crystal & case & method & remark & classical electron capture barrier at charge +3 from the configuration coordinate diagram [eV] \\
\hline
baddeleyite-type hafnium dioxide & gold at an interstitial site, net spin moment: 0 μB for charge +3, 1 μB for charge +2 & HISS & one charge is never the lowest (negative U); from an extrapolated curve; such barriers missed their lab check, and real ones can be far lower & 0.87 \\